crystal & symmetry & case & functional & result \\
\hline
aluminum nitride & F4̄3m, No. 216 & beryllium replacing aluminum at the intrinsic stacking fault on the (111) plane, charge -1 & r2SCAN (VASP) & net atomic charge of Be from Bader analysis, site nearest the fault plane 1.7 e; distance from Be on the site closest to the fault plane to its nearest N neighbor 1.810 Å; distance of the Be atom from its nominal position when occupying the site nearest the fault plane 0.03 Å; QTAIM charge of Be at a site remote from the fault 1.7 e; shortest nearest-neighbour distance d(Be–N) at a site remote from the fault 1.839 Å; distance of the Be atom from its ideal site in the bulk-like region far from the fault 0.00 Å \\
molybdenum & Im3̄m, No. 229 & Be_Mo & r²SCAN & partial charge on beryllium from Bader analysis 0.71 e; magnetic moment on the Be atom 0 μB; relaxation volume -5.2 Å3; d_min(Be-Mo) 2.73 Å \\